1. TlCrF3 (P21/c): r2SCAN+U density 6.32 g/cm³, energy above competing phases 78 meV/atom
2. chalcopyrite CuInS2: r2SCAN density 4.75 g/cm³, energy above competing phases -42 meV/atom, cohesive energy 3.69 eV/atom [lab value: density = 4.71 g/cm³ (chalcopyrite)]
3. (NH4)2TcCl6 (Fm-3m, No. 225): r2SCAN+rVV10 density 2.47 g/cm³, energy above competing phases -50 meV/atom, cohesive energy 3.37 eV/atom
4. Ru2SiSe4 (Fd-3m, No. 227): r2SCAN density 6.45 g/cm³, energy above competing phases 325 meV/atom, cohesive energy 4.13 eV/atom, states at Fermi level 0.18 per eV per atom
5. NaCu5S3 (P6_322, No. 182): r2SCAN density 5.01 g/cm³, energy above competing phases -15 meV/atom, cohesive energy 3.71 eV/atom, states at Fermi level 0.06 per eV per atom
6. FeGe2Se5 (C222_1, No. 20): r2SCAN density 4.76 g/cm³, energy above competing phases 28 meV/atom, cohesive energy 3.45 eV/atom
7. TaOs2 (I4/mmm, No. 139): PBE density 19.79 g/cm³, energy above competing phases 80 meV/atom, cohesive energy 8.42 eV/atom, states at Fermi level 0.49 per eV per atom
8. AgGaI4 (P2_1/c, No. 14): r2SCAN+rVV10 density 5.21 g/cm³, energy above competing phases 10 meV/atom, cohesive energy 2.47 eV/atom
9. PdPt3Se4 (Cmmm, No. 65): r2SCAN+rVV10 density 9.77 g/cm³, energy above competing phases 51 meV/atom, cohesive energy 4.53 eV/atom
10. CeAcF6 (P2_1/m, No. 11): r2SCAN+rVV10 density 6.99 g/cm³, energy above competing phases 22 meV/atom, cohesive energy 6.21 eV/atom
11. Cu2Ge2O7 (C2/m, No. 12): r2SCAN density 5.15 g/cm³, cohesive energy 4.32 eV/atom
12. CaMn2Ga2 (Immm, No. 71): r2SCAN density 5.01 g/cm³, cohesive energy 3.17 eV/atom, states at Fermi level 0.297 per eV per atom
13. Mg2FeRuO6 (R3, No. 146): r2SCAN+U density 4.87 g/cm³, energy above competing phases 8 meV/atom
14. HgAs2 (C2/m, No. 12): r2SCAN+rVV10 density 7.99 g/cm³, cohesive energy 2.28 eV/atom, states at Fermi level 0.169 per eV per atom
15. DyAu2Si (Pnma): r2SCAN density 12.80 g/cm³, energy above competing phases 61 meV/atom, states at Fermi level 0.34 per eV per atom
16. PbMgF6 (R-3, No. 148): r2SCAN density 5.23 g/cm³, energy above competing phases -46 meV/atom, cohesive energy 3.98 eV/atom
17. β-SeO2 (Pmc21): r2SCAN+rVV10 density 4.41 g/cm³, energy above competing phases -194 meV/atom, cohesive energy 3.55 eV/atom [lab value: SeO2 (downeyite, P42/mbc): density = 4.15 g/cm³]
18. SrRhF7 (P-1, No. 2): r2SCAN density 4.11 g/cm³, energy above competing phases -21 meV/atom, cohesive energy 3.97 eV/atom
19. LiB2H7 (C2, No. 5): PBE density 0.62 g/cm³, energy above competing phases 55 meV/atom, cohesive energy 3.19 eV/atom
20. V2O3F4 (C2/c, No. 15): r2SCAN+U density 3.32 g/cm³, energy above competing phases -13 meV/atom
21. MgNbS2Cl (P3m1): r2SCAN+rVV10 density 3.85 g/cm³, cohesive energy 4.80 eV/atom
22. NaBiF6 (R-3, No. 148): r2SCAN density 4.59 g/cm³, cohesive energy 3.42 eV/atom
23. CsPb6 (Fm-3, No. 202): r2SCAN density 6.41 g/cm³, energy above competing phases 43 meV/atom, cohesive energy 2.62 eV/atom
24. SrSiB2O6 (P1, No. 1): r2SCAN density 3.75 g/cm³, energy above competing phases 65 meV/atom, cohesive energy 6.50 eV/atom
25. Cs2LiCrI6 (P-3m1, No. 164): r2SCAN+rVV10 density 4.73 g/cm³, energy above competing phases -7 meV/atom, cohesive energy 2.84 eV/atom
26. Zr2SBr2 (R-3m, No. 166): r2SCAN+rVV10 density 5.66 g/cm³, cohesive energy 5.18 eV/atom, states at Fermi level 0.068 per eV per atom
27. NaCrGe2O6 (C2/c, No. 15): r2SCAN+U density 4.59 g/cm³
28. WReB (Fmmm, No. 69): r2SCAN density 17.78 g/cm³, energy above competing phases 49 meV/atom, cohesive energy 7.48 eV/atom, states at Fermi level 0.56 per eV per atom
29. double perovskite Ba2MnMoO6: r2SCAN density 6.32 g/cm³, energy above competing phases -21 meV/atom, cohesive energy 5.68 eV/atom
30. elpasolite Cs2KVF6: r2SCAN density 4.23 g/cm³, energy above competing phases -45 meV/atom, cohesive energy 4.44 eV/atom [lab value: density = 4.2 g/cm³ (elpasolite, powder)]
31. rutile IrO2: r2SCAN density 11.70 g/cm³, cohesive energy 5.22 eV/atom, states at Fermi level 0.469 per eV per atom [lab value: density = 11.66 g/cm³ (tetragonal), cohesive energy = 4.6736 eV per atom (tetragonal, 0 K)]
32. Na5Co3H12 (Im-3m, No. 229): PBE density 2.91 g/cm³, energy above competing phases 80 meV/atom, cohesive energy 2.49 eV/atom, states at Fermi level 0.20 per eV per atom